Simulation summary

NbCl₅ on the 2×1 reconstructed Si(100) surface terminated by one Cl per dimer atom, molecularly adsorbed at 0.85 per nm²
functional: r2SCAN+rVV10
remark: not checked against measurements
binding energy to the surface (negative if bound): -0.40 eV

SiI₄ adsorbed on the α-cristobalite SiO₂ (101) surface with 2.4 OSiMe3 nm⁻² and 2.4 OH nm⁻², molecularly adsorbed at 0.61 per nm²
functional: ωB97M-V//r2SCAN+rVV10
remark: not checked against measurements; distant slab atoms move, so it may depend on the cell's size; one of several forms of this termination
binding energy to the surface (negative if bound): -0.64 eV

Hf(OMe)4 adsorbed on amorphous Al2O3 with 7.2 OH per nm², molecularly adsorbed at 0.90 per nm²
functional: ωB97M-V//r2SCAN+rVV10
remark: not checked against measurements; partly dissociated, with a bond stretched by over 18%; one small patch, and a learned potential made the glass; counts from the monomer, though the vapour can be largely dimers; the surface is metastable, as it has a lower form; a bond of the surface opens
binding energy to the surface (negative if bound): -3.08 eV

NH₃ on the hydroxylated (001) facet of monoclinic-phase HfO₂ bearing 7.6 bridging OH nm⁻², molecularly adsorbed at 0.95 per nm²
functional: RPA+rSE@PBEsol//r2SCAN+rVV10
remark: not checked against measurements
binding energy to the surface (negative if bound): -1.19 eV